DFT results

1. monoclinic HfO<sub>2</sub>(-111) hydroxylated to 2.3 bridged and 2.3 terminal OH groups/nm², surface O atom (bonded to 3 Hf, and to Hf of the adsorbate; 1.2 Å below the adsorbate-free surface's top heavy atom) beside intact adsorbed Hf(OiPr)4, adsorption density 0.57 nm⁻²: r2SCAN+rVV10 distance from O to its nearest bonded Hf neighbour 2.20 angstrom, maximum O–Hf bond length 2.26 angstrom, r(O_surf–Hf_ads) 2.23 angstrom